Computed values

At the r2SCAN level, the (0001) surface plane of MgCr2C in P6_3/mmc, hexagonal shows a surface energy per unit area of 1.32 J/m^2. At the r2SCAN level, the (1 1 0) surface plane of chalcopyrite BeSiAs2 shows a surface energy per unit area of 1.00 J/m^2. According to r2SCAN, the (11-2) surface of Al2SiO5 in C2/c has a surface energy per unit area of 1.64 J/m^2. At the r2SCAN level, the (10-11) surface plane of NiPd3S in R-3c, rhombohedral (spin-paired calculation) shows a surface energy per unit area of 1.09 J/m^2. According to r2SCAN+rVV10, the (0 0 1) surface plane of Be2SiSe4 in I-4, tetragonal (remark: may be polar) has a surface energy per unit area of 1.27 J/m^2. According to r2SCAN, the (11-1) surface of Mo3MnC2 in Pc has a surface energy per unit area of 2.44 J/m^2. According to r2SCAN, the (10-11) surface plane of MnCoAs in P-62m, hexagonal has a surface energy per unit area of 1.07 J/m^2. At the r2SCAN level, the (2 1 0) surface plane of AgGaS2 (silver gallium sulfide) in Fd-3m, cubic shows a surface energy per unit area of 0.23 J/m^2.